Calculated properties

Q: What does LAK on r2SCAN geometries give for an O atom (bonded to 3 In at 2.02 to 2.11 Å) in amorphous InGaZnO4 of low density (4.75 g/cm³) (defect-free, quenched sample 3) (remark: such values missed their lab check; a learned potential made the glass)?
A: The ¹⁷O quadrupolar coupling constant C_Q is 3.27 MHz.